FePtInO5 (space group R3m) / r2SCAN+U / magnetic moment per atom 0.00 Bohr magnetons per atom
PtScO4 (space group I41md) / r²SCAN / magnetic moment per atom 0.17 Bohr magnetons per atom
Y2MoO5 (space group P4/m) / r²SCAN / magnetic moment per atom 0.00 Bohr magnetons per atom
InGaBiSb (space group R3m) / r2SCAN+rVV10 / magnetic moment per atom 0.00 Bohr magnetons per atom
CrNb6O7 (space group R-3) / r²SCAN / magnetic moment per atom 0.00 Bohr magnetons per atom
periclase (magnesium monoxide) / r²SCAN / magnetic moment per atom 0.00 Bohr magnetons per atom
Pt2GaB2 (space group P63/mmc) / r²SCAN / magnetic moment per atom 0.00 Bohr magnetons per atom
strontianite (strontium carbonate) / r²SCAN / magnetic moment per atom 0.00 Bohr magnetons per atom
ScCo2Pt (space group Pm) / r²SCAN (remark: the magnetic order is undecided) / magnetic moment per atom 0.86 Bohr magnetons per atom
Al2RuVO6 (space group C2) / r2SCAN+U / magnetic moment per atom 0.10 Bohr magnetons per atom
Ca2RuIn (space group P4/mmm) / r²SCAN / magnetic moment per atom 0.00 Bohr magnetons per atom
Co3Cu5 (space group R-3m) / GGA-PBEsol (remark: the magnetic order is undecided) / magnetic moment per atom 0.20 Bohr magnetons per atom